| crystal | system | method | remark | (+1/0) charge transition level above the VBM of amorphous InGa3Zn2O8 [eV] |
|---|---|---|---|---|
| N on O's site with added H near the interface of amorphous HfO2 on amorphous InGa3Zn2O8 | 0.6 Å into the amorphous InGa3Zn2O8 from interface 1 | TASK | one site in one model; a metastable level in HSE06; the glass itself may hold the carrier; the passivant doesn't stay bonded at the defect; the same calculation in HSE06 missed its lab check | 0.22 |